Computed values

formula  symmetry  case  functional  remark  result
amorphous InGaZnO₄ with a low mass density of 4.75 g cm⁻³  -  Ga atom (bonded to 4 O; 3.92 Å from the defect) at an O vacancy holding one H (charge +1; as H on metal; the missing O was bonded to 1 In, 1 Ga and 1 Zn; nearest metals Zn at 1.8 Å, Ga at 2.2 Å, In at 2.2 Å, Ga at 3.2 Å and Zn at 3.7 Å)  HSE06 on r²SCAN geometries  such values missed their lab check; a learned potential made the glass  C_Q(⁷¹Ga) 30.6 MHz
silicon at the coincidence-lattice interface of rhodium (111) with the tantalum-terminated (0001) face of WC-type TaN  -  one solute atom per 1.00 nm², matched at 16:13 surface cells, rotated by 13.9°, TaN strained by 1.5% and 1.5%  PBEsol  the same calculation in r2SCAN missed its lab check; an idealized interface, with no sites tried inside the TaN; the conductor would break within itself first  change in Griffith work of interfacial separation per solute atom (Rice-Wang, negative if embrittling), solute on the TaN fracture surface 0.75 eV
alpha-quartz SiO2  P3221  interstitial H next to interstitial O, charge 0, spin 1/2, about C1 symmetry, nucleus: Si with 5 O at 1.63 to 1.95 Å, 1.95 Å from the atom with the most spin  DD-PBE0 on HSE06 geometries  -  Voronoi spin population of the atom -0.012 electrons
gas-phase dissociation AlCl2(SMe) → AlCl(SMe) + Cl  -  -  ωB97M-V//ωB97X-D3(BJ)  not checked against measurements  BDE(0 K) 5.07 eV
bare (111) face of copper  -  inhibitor layer of 1,3-diisopropylimidazol-2-ylidene (bound by IiPr → IiPr*), 1.48 nm² cell, 0.7 molecules per nm²  r²SCAN+rVV10  -  fraction of the surface shadowed by the molecules' van der Waals spheres 0.36; largest opening diameter 7.1 Å; mean height of the topmost atoms of the molecules above the surface 5.4 Å
two-atom system of uncharged He and Sc in free space  -  lowest electronic state found, spin-unrestricted  scalar-relativistic Hartree-Fock  unlike r2SCAN's  twice the total spin projection (2S_z) at 0.6 Å 1; twice the total spin projection (2S_z) at 0.7 Å 1
otherwise clean Si₀.₂₅Ge₀.₇₅(001)-(2×1) coherently strained to Si (−3.0% strain)  -  reaction H* + H* → H2(g) (recombinative desorption) at the two atoms of one dimer (Si-H and Si-H), 2.36 nm² cell  HSE06-D3(BJ)//r²SCAN+rVV10  r2SCAN+rVV10 missed its lab check on barriers; one random arrangement of the alloy  activation barrier 2.42 eV; E_a,rev (from adsorbed products) 0.57 eV
amorphous phase of In-Ga-Zn-O with 3:1:1 cation stoichiometry  -  O atom (bonded to 2 In, 1 Ga and 1 Zn; 3.42 Å from the defect) at an O vacancy holding one H (charge +1; as H on metal; the missing O was bonded to 1 In and 3 Zn; nearest metals In at 2.0 Å, Zn at 2.1 Å, Zn at 2.2 Å, Zn at 2.7 Å and Zn at 3.2 Å)  HSE06 on r²SCAN geometries  such values missed their lab check; a learned potential made the glass  oxygen-17 quadrupolar coupling C_Q 2.82 MHz
a-TiO₂ with a surface OH coverage of 4.1 per nm²  -  reaction MoCl5 → MoCl4* + Cl* at a full inhibitor layer of acetic acid (bound by AcOH + OH* → C2H3O2* + H2O; 4.1 per nm²), less one molecule per cell,, 1.46 nm² cell, gas at 10 Pa  transition-state theory on HSE06-D3(BJ)//r²SCAN+rVV10  not checked against measurements; one patch of a glass that a learned potential made; with estimated vibrations  lg(k/s⁻¹) for the reaction starting from the adsorbed state, 400 °C 6.3
unsupported 8-cation-layer Hf₀.₅Zr₀.₅O₂ (110) slab cleaved from the monoclinic P21/c phase  -  Hf and Zr in alternate planes, at +1.5% biaxial strain, bare  HSE06 on r²SCAN+rVV10 geometries  not checked against measurements; the k-mesh can miss a band edge  IE (higher-E_vac face) 6.73 eV; ionization energy (IE) on the side with the lower vacuum energy 6.71 eV; electron affinity of the surface with the higher vacuum level 1.61 eV; lower-vacuum-level-side electron affinity 1.60 eV; theoretical band-gap energy (counting any surface states) 5.12 eV
the 180° domain wall on (10-10) in wurtzite MgSe  -  the zigzag inversion boundary IDB*  LDA on r²SCAN+rVV10 geometries  not checked against measurements  E_DW 81 mJ/m²; domain-wall motion barrier per unit wall area 172.5 mJ/m²
bare Si(100), with buckled dimers (p(2×2))  -  C atom (in C4H10AlO; bonded to 3 H and Al) of reacted AlMe2(OiPr) (split into C4H10AlO (on Si) and CH3 (on Si)), coverage 0.85 per nm²  r²SCAN on r²SCAN+rVV10 geometries  other products may be lower  ground-state partial charge on C from Bader analysis -0.81 e; QTAIM charge of C in the presence of the core hole, including the hole's charge -1.44 e; Bader electrons gained by the adsorbate upon core-hole creation (overestimates the charge transfer) 0.32